Computed values

reaction Ni(cyclo[C(CHCH3)CHCHCHCH])* → Ni* + cyclo[C(CHCH3)CHCHCHCH]* on Ni/Si-terminated NiSi(010) (axes b < a < c); optB88-vdW//rev-vdW-DF2 (remark: this method puts whole depositions too far uphill; a bond is so stretched that an adsorbate may be little more than its pieces); reaction energy E_rxn, non-interacting separate adsorbates -0.36 eV
tetragonal BaTiO3 [P4mm], vanadium (V, which isn't a vacancy) on Ba's site; r²SCAN (remark: the perfect host is probably unstable at 0 K); QTAIM charge of the V atom with the defect in the +3 charge state 2.25 e; QTAIM charge of the V atom with the defect in the +1 charge state 1.84 e; QTAIM charge of the V atom with the defect in the 0 charge state 1.56 e
antipolar orthorhombic (Pbca) ZrO2 with La on 6.25% of the cation sites and compensating vacancies on 1.56% of the O sites, clamped to the polar phase's (111) plane at 0% biaxial strain, in its own lowest orientation, one quasi-random Zr30La2O63 cell; LDA (remark: not checked against measurements); energy relative to the polar orthorhombic Pca2_1 film -6.5 meV per formula unit
InGaZnO4 [P2/m], Li on Zn's site next to W on In's site, Ga and Zn ordered in rows, charge +1, spin 1/2, on the In site with 6 O at a mean 2.19 Å, about C1 symmetry; PBEsol on HSE06 geometries (remark: sensitive to the k-mesh); total spin population on the Ga atoms 0.01 electrons; total spin population on the In atoms 0.07 electrons; total spin population on the Li atoms 0.00 electrons; total spin population on the O atoms 0.26 electrons; total spin population on the W atoms 0.66 electrons; total spin population on the Zn atoms 0.01 electrons
the gas-phase ligand exchange PtHF5 + AlH3 → PtH2F4 + AlH2F; ωB97X-D3(BJ); Pt-H bond length in the first product (bond formed by the reaction) 2.15 Å; Mayer bond order (MBO) of the newly formed Pt–H bond in the first product 0.00; Hirshfeld partial charge on the Pt atom of the first product 0.69 e; length of the newly formed Al–F bond in the second product 1.66 Å; Mayer bond order of the new Al-F bond in the second product 1.08; Hirshfeld charge of the aluminum atom in the second product 0.61 e
AlN(10-10), with one NH2 on each top Al and one H on each top N, W atom (bonded to 6 F, and to N of the surface) of intact adsorbed WF6, coverage 1.08 per nm²; HSE06 ΔSCF on r2SCAN+rVV10 geometries (remark: its lab check passed, but had no case like this; its calibration, in a metal, may not carry over; at best metastable, as a reacted form is lower; a bond of the surface opens; less sure, as electrons probably drifted into a level that the hole pulls down; less sure for a transition metal in a compound); W 4f7/2 binding energy (referenced to the vacuum level of the adsorbate-free surface, calibrated to one measured line) 40.94 eV
second intermediate in the aqueous cleavage of the Si-Si bond of Si(SiH3)2F-SiH3 (a cluster model of silicon) by water (helped by H3PO4), 3 further explicit waters, etchant at 1 mol/L, associative path; at this point: with the bond broken and a new group on the center; B3LYP-D4/C-PCM; Si(central)–Si(leaving) bond length 4.246 Å; Si–O bond distance (new bond) 1.652 Å; angle between the newly formed bond and the leaving-group bond 43 degrees
quartz-type germanium dioxide, Al_{Ge}–F_{O} pair, charge +1, spin 1/2, about C1 symmetry, nucleus: O with 1 Al at 1.82 Å and 1 Ge at 1.84 Å, with the most spin; r2SCAN on HSE06 geometries (remark: HSE06, which gave the structure, may spread the hole too far); ¹⁷O NQCC -9.28 MHz; Voronoi spin population of the atom 0.663 electrons
InAlP2 (P-4m2) with 6.25% Ge substitution for P (1.4×10²¹ cm⁻³), ordered alloy supercell, periodic charge-neutral doping, pristine r2SCAN lattice constants, SOC not included; HSE06 on r2SCAN geometries (remark: not checked against measurements; its carriers are neither clearly free nor bound); computed minimum filled-to-empty band gap E_gap of the doped material across the Brillouin-zone sampling points 0.167 eV
monoclinic zirconia [P2_1/c], Pt_{Zr}, charge +1, spin 1/2, about C1 symmetry, nucleus: Zr with 7 O at 2.04 to 2.34 Å, 2.34 Å from the atom with the most spin; DD-PBE0 on HSE06 geometries; Voronoi spin population of the atom -0.007 electrons
W(110) + 0.9 Cl nm⁻² (terrace), etch step *WO + *Cl → WOCl(g) (the W is an adatom, and takes Cl from the terrace), in-plane supercell area: 1.13 nm2; RPBE//r2SCAN+rVV10 (remark: not checked against measurements); reaction energy excluding product desorption -0.70 eV
elementary step Al(iPr-MeAMD)Cl2* → AlCl2* + iPr-MeAMD* over NiAl(110) with mixed Al/Ni termination, iPr-amd: N,N'-diisopropylacetamidinate; harmonic transition-state theory on rev-vdW-DF2 (remark: this method missed its lab check on barriers); log10 of the reaction probability per gas-surface collision at 300 °C -0.9
Ge(111), each top Ge atom capped by one H, after adsorption of 3.2 HCl nm⁻², in-plane supercell area: 1.25 nm2; r2SCAN+rVV10 (remark: a rebuilt layer, which a real surface needn't reach); broken backbonds per supercell 4
Cu on In's site near the interface of amorphous HfO2 on amorphous In3GaZn2O8, 0.6 Å into the amorphous In3GaZn2O8 from interface 2, at a site bonded to 6 O; HSE06 (remark: one site in one model; a broken-symmetry spin state); net magnetic moment (spin only) in charge state +2 0.00 μ_B; shortest interatomic distance from the Cu atom to a bonded neighbour, O, charge state +2 1.912 Å; IAO partial charge on Cu (charge state +2) 1.31 e; maximum Hirshfeld spin moment on a single atom (Cu), charge state +2 -0.66 μ_B
amorphous In-Ga-Zn oxide (In:Ga:Zn = 3:1:1), 14 Ga atoms, defect-free, quenched sample 7; r²SCAN (remark: not checked against measurements; a learned potential made the glass); atom-to-atom spread (1σ) of the initial-state Ga 1s shift 0.18 eV; min. Ga 1s ΔEB (initial state, vs. mean) -0.35 eV; maximum initial-state Ga 1s binding-energy shift relative to the mean over these atoms 0.21 eV
amorphous In-Zn oxide (In:Zn = 1:5), O atom (bonded to 1 In and 3 Zn; 3.71 Å from the defect) at interstitial H (charge -1; as H on metal; nearest metals Zn at 1.6 Å, Zn at 1.7 Å, Zn at 2.9 Å, Zn at 3.2 Å and Zn at 3.2 Å); r²SCAN (remark: such values missed their lab check; a learned potential made the glass; usually not the lowest form at this charge; includes a lasting rearrangement of the glass); ¹⁷O quadrupolar coupling constant C_Q 2.35 MHz; η (EFG) 0.63
Si dangling-bond defect (nearest neighbors: two O, one Si) near the Si0.75Ge0.25(110)/SiO2 interface with the Si0.75Ge0.25 epitaxially strained to Si, 1.4 Å into the amorphous SiO2 from interface 1, total charge -1, reaction: Si-H → bare Si + H in a nearby bond; r²SCAN (remark: one path at one site in one model; the bonds that change differ from those named; the top is that of another move than the named bonds'; a higher saddle may be missing; more than one step, with one saddle converged; only H's modes are counted, with one too many at the saddle; the same calculation in HSE06 missed its lab check); zero-point vibrational energy (ZPVE) correction to the forward barrier height, with H -0.030 eV; zero-point correction to the forward migration or reaction barrier for ²H -0.021 eV; zero-point vibrational energy correction to the reverse activation barrier, ordinary hydrogen (¹H) -0.008 eV; ΔZPE of the reverse barrier with deuterium -0.006 eV; zero-point energy correction to the reaction energy, with hydrogen -0.022 eV; change in reaction energy due to zero-point energy, deuterated -0.015 eV
ordered Hf0.5Zr0.5O2 [Pc], Al_{Hf}–H_{i} pair, polar orthorhombic phase, Hf and Zr in alternate (001) planes, charge -1, spin 1/2, about C1 symmetry, nucleus: H with 1 O at 0.98 Å and 1 Zr at 2.46 Å, part of the defect, 3.0 Å from the atom with the most spin; HSE06 (remark: this charge is never the stable one); smallest-magnitude principal value of the ¹H hyperfine tensor 2.23 MHz; middle principal ¹H HFC value by magnitude 2.52 MHz; ¹H principal hyperfine coupling constant (largest in magnitude) 7.41 MHz
reaction AlH3(N(CH3)3)* → AlH2(N(CH3)3)* + H* on Ru(0001) precovered with 2.5 acac per nm², 1.59 nm² cell, acac: acetylacetonate; harmonic transition-state theory on r2SCAN+rVV10//rev-vdW-DF2 (remark: the same calculation in rev-vdW-DF2 missed its lab check on clean surfaces' barriers; may be too fast, as any rise to the separated fragments isn't counted); log10(k1/s⁻¹), forward step, T = 200 °C 10.8; log10(k1/s⁻¹), forward step, T = 300 °C 11.3; log10(k1/s⁻¹), forward step, T = 400 °C 11.7; common logarithm of the reaction probability per surface collision from the gas phase at 300 °C, layer blocking not included 0.0
Rh_i in amorphous ZrSiO4, in charge state +3, EF = (E_VBM + E_CBM)/2, averaged over the most favourable site per cell; PBEsol on r2SCAN geometries (remark: not checked against measurements; a learned potential made the glass); E_sol vs. bulk Rh 3.44 eV; incorporation energy relative to an isolated Rh atom -3.24 eV
hexagonal WC (tungsten carbide) [P-6m2], WC prototype, isotropic in-plane tensile strain in (10-10), out-of-plane dimension relaxed; r²SCAN; effective elastic constant of the slowest sound wave at a biaxial strain of 8% 156.4 GPa; effective elastic constant of the slowest sound wave at a biaxial strain of 10% 70.9 GPa
an extra Cl atom in amorphous Ru72B28, in one cell, at the most stable site, with nearby atoms Ru 2.32, Ru 2.40, Ru 2.41, Ru 2.49, Ru 2.91, Ru 2.92, Ru 2.93 Å away, without zero-point energy; r²SCAN (remark: not checked against measurements; a site's energy may be too low, if the glass itself settled; a cell of the glass isn't fully settled; a most stable site has a host atom moved to another place, and a lower one may have been missed; a learned potential made the glass); ΔE_sol per atom from Cl2(g) at the lowest-energy site 1.87 eV
CH3CH2CH2CH3 on η2-CuAl(001), Al/Cu termination, axes chosen so that b < c < a; rev-vdW-DF2 (remark: this method missed its lab check on binding energies); ΔG_ads (harmonic approximation, 200 °C, 10 Pa) 0.70 eV; ΔG_ads (harmonic approximation, 300 °C, 10 Pa) 0.92 eV; ΔG_ads (harmonic approximation, 400 °C, 10 Pa) 1.14 eV
Rh_i in amorphous Zr2Al2O7, for q = -1, averaged over cells with only the lowest-energy site of each counted; r²SCAN (remark: this method missed its lab check; a learned potential made the glass); distance between Rh and the closest atom 2.04 Å
F-doped amorphous In-Zn-O (one F_O, In:Zn = 1:1), site mean; HSE06 (remark: a learned potential made the glass; not checked against measurements; the sites that gave a value needn't be typical; some of the neutral vacancies are shallow in r2SCAN, and may ionise in a larger cell); Fermi level, counted upwards from the conduction band minimum, at which the ion takes two electrons and parts into a neutral O vacancy and a distant ion (charge +1) 0.73 eV
wurtzite Zn0.67Mg0.33O alloyed with Be at 4.17% of the cation sites, stress-free, one Zn30Mg16Be2O48 SQS, most favourable unconstrained ferroelectric reversal path identified in a cell of 48 f.u.; PBEsol (remark: not checked against measurements); polarisation switching barrier 50.2 meV per formula unit
polar Pca2₁ phase of ZrO2 with 9.38 cat.% Sc and 9.38 cat.% V, zero stress, single Zr26Sc3V3O64 SQS, homogeneous polarization switching via the tetragonal phase; LDA (remark: not checked against measurements); polarisation switching barrier 17.1 meV per formula unit; reaction energy of polarization switching, E_final − E_initial, without dopant rearrangement 3.3 meV per formula unit; ½ΔP on switching, c-axis component 47.3 μC cm⁻²
wurtzite-phase Al0.67Sc0.33N(0001) layer between two molybdenum (110) contacts held at the same potential, 8 cation planes thick, ordered alloy with zigzag chains of the rarer cation, bcc Mo strained to fit the film, abrupt single-domain model, with Ta in place of the metal of the electrode's first plane at its top interface, polarized away from the top interface; PBEsol on r2SCAN+rVV10 geometries (remark: the same calculation in HSE06 missed its lab check); electron SBH at the interface on the tail side of the polarization vector 0.56 eV; electron barrier height for polarization directed toward the interface 1.21 eV; hole barrier height for polarization directed away from the interface 2.32 eV; p-type SBH (polarization into the interface) 1.67 eV
solid Cr(C20H30Si) (C20H30Si has SMILES Cc1c(C)c(C)[c-]([Si](C)(C)[c-]2c(C)c(C)c(C)c2C)c1C), molecular crystal, SG P-1, 4 f.u./primitive cell; r2SCAN+rVV10//rev-vdW-DF2 (remark: the same calculation in rev-vdW-DF2 missed its lab check on differences between like compounds); static energy of sublimation ΔE_sub, phonons and molecular vibrations excluded 133.4 kJ/mol; latent heat of sublimation at 298 K, estimated by subtracting 2RT from the static energy 128.5 kJ/mol
am-In2O3, In atom (bonded to 6 O; 3.50 Å from the defect) at an O vacancy holding one H (charge -1; as H on metal; the missing O was bonded to 4 In; nearest metals In at 1.9 Å, In at 2.2 Å, In at 2.4 Å, In at 2.4 Å and In at 3.4 Å); r²SCAN (remark: such values missed their lab check, which had only other elements; a learned potential made the glass; it may ionize in a larger cell; metals trap two of the electrons, and in HSE06 such forms are almost never as stable as charge +1; includes a lasting rearrangement of the glass); QCC C_Q for In-115 -215 MHz; η (EFG) 0.09
reaction Rh(CH2CHCHCH2)(Cp)* → Rh(cyclo[CCHCHCHCH])(CH2CHCHCH2)* + H* on Rh(111) precovered with 10.2 O per nm², periodic surface cell of 1.57 square nanometres; harmonic transition-state theory on RPBE//rev-vdW-DF2 (remark: an adsorbate's ring lies on the surface, and has nearly left its metal; only an estimate, as no saddle converged; may be too fast, as any rise to the separated fragments isn't counted; the reactant is unbound in this method, so this means little); log10(k1/s⁻¹), forward step, T = 200 °C 5.6; log10(k1/s⁻¹), forward step, T = 300 °C 7.0; log10(k1/s⁻¹), forward step, T = 400 °C 8.0
hydroxylated α-Al2O3(0001) surface with 15.3 bridging OH groups per nm², band of the O-H stretch of weakly hydrogen-bonded OH bonded to two Al (2 modes per cell) at the reacting site before the step O-H* + (O)2MoF4* → (O)3MoF3* + HF (earlier: MoF6 binds at O-H and loses F as HF, then the grafted group loses F as HF to another O-H), slab model with a cell area of 1.4 nm²; PBEsol (remark: not checked against measurements); absolute IR intensity A per cell (E-field perpendicular to the surface) 40 km/mol